Crystal, Space group, System, Theory, Remark, Formation energy E_f [eV]
InGa4Al2As7, R3m, "Al_As (q = 0) center (site 5 of 7), 42-atom cell, from the pure elements", DFT (r2SCAN), -, 2.8
Ti6NO, R-3, "V_N (q = 0) center, 32-atom cell, from the pure elements", r2SCAN+rVV10, -, 4.4
In5AlAs6, Pm, "As_i (q = 0) center, 24-atom cell, from the pure elements", hybrid DFT (HSE06), doubtful: it includes the strain energy of another functional's geometry, 3.1
Ba2Au4Zn3Ga, P-4m2, "H_i (q = 0) center, 30-atom cell, from the pure elements", PET-MAD-S 1.6 (machine-learned potential), -, 0.3
CaPtPdGa2, P4/nmm, "Ga_Ca (q = 0) center, 30-atom cell, from the pure elements", hybrid DFT (HSE06), doubtful: it includes the strain energy of another functional's geometry, 2.2
HgZnC4N4S4, P1, "neutral C-on-N antisite, 28-atom cell, from the pure elements", DFT-LDA, doubtful: it includes the strain energy of another functional's geometry, 4.2
Ti3Ag3S8, R-3m, "V_Ag (q = 0) center (6-fold site), 28-atom cell, from the pure elements", MACE-MPA-0 (machine-learned potential), -, 0.5
Ca3Ir4Ge4, I-43m, "Ge_Ir (q = 0) center, 33-atom cell, from the pure elements", hybrid DFT (HSE06), doubtful: it includes the strain energy of another functional's geometry, 1.4
La3VAlS7, P63, "Vac_La (q = 0) center, 24-atom cell, from the pure elements", MACE-MPA-0 (machine-learned potential), not the ground state, 5.4
CaPt6B2, P-31m, "V_B (q = 0) center, 27-atom cell, from the pure elements", DFT (r2SCAN), -, 1.9
Cu5AlP, P4/mmm, "V_Al (q = 0) center, 28-atom cell, from the pure elements", DFT-LDA, doubtful: it includes the strain energy of another functional's geometry, 2.3
ScZrSi, P4/nmm, "neutral Zr vacancy, 24-atom cell, from the pure elements", r2SCAN+SOC, -, 1.8
GaB4P5, R3m, "neutral Ga interstitial, 40-atom cell, from the pure elements", DFT (PBEsol), -, 3.6
Ga6As5Sb, P3m1, "V_Ga (q = 0) center (site 6 of 6), 36-atom cell, from the pure elements", DFT (r2SCAN), doubtful, 3.5
PtPd4Ni4, I4/mmm, "V_Ni (q = 0) center, 27-atom cell, from the pure elements", DFT (PBEsol), -, 1.3
La2AgCu3Al4, P-4m2, "neutral La-on-Cu antisite (4-fold site), 30-atom cell, from the pure elements", r2SCAN+SOC, doubtful: it includes the strain energy of another functional's geometry, 1.2